* bixbyite In2O3 (space group Ia-3), Mo on In's site, C2-symmetric In site, charge +2, 1 unpaired electron: DFT-r2SCAN Mo self-force constant along the softest principal axis 28.1 eV/Å², intermediate principal value of the onsite force-constant tensor Φii of the molybdenum atom 31.2 eV/Å², on-site force constant of Mo along the stiffest direction 33.8 eV/Å²